DFT results

Within PBEsol ΔSCF on r2SCAN geometries, Ga_i in ZnGaInO4 in P2/m (Ga and Zn ordered in rows, charge +1, on the In site with 6 O at 2.15 to 2.21 Å, atom: In with 4 O at 2.10 to 2.17 Å, 3 Ga at 2.39 to 2.96 Å and 1 Zn at 2.94 Å, part of the defect) (remark: such values missed their lab check, which had only other elements; metastable, as the same atoms form a lower defect) is found to have an In 3d BE shift referenced to the mean over In sites in the pristine host of -0.04 eV.

gaseous [MoF4]2 was studied in PBE0-D3(BJ) (remark: a ground state's spin is unsure), where its d_min(Mo-F), central atom to ligand equals 1.832 Å, its longest Mo–F distance from central atom to ligand equals 2.228 Å, its IAO net atomic charge on the central molybdenum atom equals 1.91 e, its atoms-in-molecules (AIM) charge of the central Mo atom equals 2.51 e and its interatomic distance between the two central atoms equals 3.351 Å.